1. LaIn₂ in #65, at the lattice parameters of CeIn₂: PBEsol compression modulus 74 GPa
2. Ba₂Zn₂Pb in #15: r²SCAN+SOC (remark: doubtful: it includes the strain energy of another functional's geometry) ΔEf -0.38 eV per atom
3. Sb2SSe2 in P-3m1: rev-vdW-DF2 unit-cell edge length a 3.997 Å, cell length c 9.640 Å, theoretical density 5.397 g/cc, mean NN distance 2.824 Å
4. L12 VRh₃: r2SCAN unit-cell edge length a 3.774 Å, theoretical density 11.11 g/cc, mean NN distance 2.668 Å; vs measured: a = 3.795 Å (L1_2)
5. AuCu I, uniaxial [110] strain of +0.8%: TPSS (remark: doubtful) average Fermi velocity 9.523 10⁵ m/s
6. NbV₃ in #129: HSE06 theoretical E_gap 0.00 eV
7. Rb₂SrCaAsP in #6, uniaxial [100] strain of -1.5%: AM05 theoretical min. direct gap 1.303 eV
8. C₇H₄BrNSe in #4: rVV10 atomic volume 12.7 A^3/atom
9. AlAsO₄ (aluminium arsenate) in #63: SevenNet-l3i5 (machine-learned potential) Hill-averaged shear modulus GH 66.77 GPa, modulus of elasticity (Hill average) 162.5 GPa, Hill-averaged Poisson ratio 0.217, vL (polycrystal) 6.630 km/s, shear sound speed (polycrystalline) 3.986 km/s, Debye temperature from elastic wave velocities 591.5 K
10. W₂TiS₂Se₄ in #156, uniaxial [112̄0] strain of -3.6%: rev-vdW-DF2 atomic volume 20.1 A^3/atom
11. Sr₂MgAl₇ in #115: MACE-MPA-0 (machine-learned potential) second-order elastic constant C44 30.68 GPa, Hill-averaged Poisson ratio 0.259, vL (polycrystal) 5.636 km/s, shear sound speed (polycrystalline) 3.216 km/s, Debye temperature from elastic wave velocities 375.5 K
12. Mg6CdAl in P4/mmm: PET-OMAD-S (machine-learned potential) Hill-averaged shear modulus GH 20.09 GPa, modulus of elasticity (Hill average) 52.36 GPa, second-order elastic constant C11 62.50 GPa, second-order elastic constant C12 36.11 GPa, second-order elastic constant C13 33.32 GPa, second-order elastic constant C33 67.97 GPa
13. Cs2N3Br in P4/mbm: SevenNet-0 (machine-learned potential) atomic volume 29.7 A^3/atom
14. AgAu5In4Sb4 in P-1, +1.5% biaxial strain in the (100) plane, other dimensions held: vdW-DF near-Fermi-level density of states (DOS, window half-width ≈ 0.4 eV) 0.390 states/eV per atom
15. InBiSSe₂ in #156: MN15-L theoretical E_gap 1.18 eV
16. C₄H₅NO₄S in #2: HSE06+D3(BJ) electron effective mass m* 2.65 m_e